compound  system  functional  remark  ⁶⁷Zn quadrupolar coupling constant C_Q [MHz]
amorphous GaZnO_x (Ga/Zn = 1/1)  Zn atom (bonded to 4 O at 1.89 to 2.03 Å), defect-free, quenched sample 3  r2SCAN with semicore states  such values missed their lab check; a learned potential made the glass; the sign means little, as η is near 1  18.6